Computed values

According to harmonic transition-state theory on r2SCAN+rVV10//rev-vdW-DF2, the reaction MoCp2Cl2* → Mo(cyclo[CCHCHCHCH])CpCl2* + H* on Mo(110) precovered with 3.4 C2H5 per nm² (simulation cell of 1.75 nm² in the surface plane) (remark: the same calculation in rev-vdW-DF2 missed its lab check on clean surfaces' barriers; any barrier to entering the layer is left out; may be too fast, as any rise to the separated fragments isn't counted; further bonds break past the saddle) has a log10(s_r) at 300 °C, with s_r the reactive sticking coefficient without blocking by the layer of 0.0.
At the harmonic transition-state theory on r2SCAN+rVV10//rev-vdW-DF2 level, the reaction Rh(C2H4)2(Cp)* → Rh(C2H4)(Cp)* + C2H4* on Rh(111) precovered with 5.1 O per nm² (1.57 nm² cell) (remark: the same calculation in rev-vdW-DF2 missed its lab check on clean surfaces' barriers; any barrier to entering the layer is left out; only an estimate, as no saddle converged; the slab's lower magnetic state isn't used; may be too fast, as any rise to the separated fragments isn't counted) shows a log10(s_r) at 300 °C, with s_r the reactive sticking coefficient without blocking by the layer of -1.3.